Simulation summary

| Crystal | Symmetry | System | Method | Remark | Result |
|---|---|---|---|---|---|
| Pt5Pd7 | Cm | - | HSE06 | - | density of states within about 0.4 eV of the Fermi level 1.176 states/eV per atom |
| iridium silicide (Ir2Si) | Pnma | Al substituting for Si, 1 in 8 | r2SCAN+SOC | - | density of states within about 0.4 eV of the Fermi level 0.442 states/eV per atom |
| titanium gallium nitride (Ti6Ga2N) | P4/mmm | Si substituting for Ga, 1 in 8 | SOGGA | - | density of states within about 0.4 eV of the Fermi level 1.038 states/eV per atom |
| intermetallic Ta11Nb | C2/m | - | LDA | - | density of states within about 0.4 eV of the Fermi level 1.334 states/eV per atom |
| barium vanadium sulfide (Ba2VS4) | I4/mmm | Nb substituting for vanadium, 1 in 5 | r2SCAN+rVV10 | doubtful: the average over energy may be far from the value at the Fermi level itself, and can even change the other way | density of states within about 0.4 eV of the Fermi level 0.278 states/eV per atom; spin polarisation near the Fermi level 80.49 % |
| LaMn2SiN | Cmcm | Fe substituting for Mn, 1 in 12 | r²SCAN | not the ground state | density of states within about 0.4 eV of the Fermi level 0.657 states/eV per atom; spin polarisation near the Fermi level 11.91 %; net spin moment of the cell 27 μB; largest spin moment on one atom 2.586 μB |
| intermetallic RhCo5Pt2 | I4/mmm | - | r²SCAN | - | density of states within about 0.4 eV of the Fermi level 0.897 states/eV per atom; spin polarisation near the Fermi level -63.63 %; largest spin moment on one atom 2.059 μB |
| RuCu3Al8 | Pm-3m | Si substituting for Al, 1 in 32 | HSE06 | - | density of states within about 0.4 eV of the Fermi level 0.318 states/eV per atom |
| lanthanum zirconium germanide (LaZrGe) | I4/mmm | neutral La vacancy, 30-atom cell | HSE06 | - | density of states within about 0.4 eV of the Fermi level 0.920 states/eV per atom |
| L12 titanium trialuminide | - | Mo substituting for Ti, 1 in 8 | HISS | - | density of states within about 0.4 eV of the Fermi level 0.438 states/eV per atom |
| intermetallic CsHg | P-1 | Al substituting for Hg (7-fold site), 1 in 16 | HSE06 | - | density of states within about 0.4 eV of the Fermi level 0.597 states/eV per atom |
| intermetallic PtPdSn4 | P4/mmm | Au substituting for Pt, 1 in 4 | HSE06 | - | density of states within about 0.4 eV of the Fermi level 0.320 states/eV per atom |
| tantalum disilicide (TaSi2) | P3212 | Bi substituting for Si, 1 in 18 | LDA | - | density of states within about 0.4 eV of the Fermi level 0.306 states/eV per atom |
| nickel aluminum telluride (Ni6AlTe2) | Cm | neutral interstitial Al, 36-atom cell | r²SCAN | doubtful: a label or description may not fit the structure that was computed | density of states within about 0.4 eV of the Fermi level 0.652 states/eV per atom |
| VCoSi | Pnma | - | r²SCAN | - | density of states within about 0.4 eV of the Fermi level 0.622 states/eV per atom |
| intermetallic W2Co3Ni3 | R32 | - | r²SCAN | - | density of states within about 0.4 eV of the Fermi level 0.794 states/eV per atom |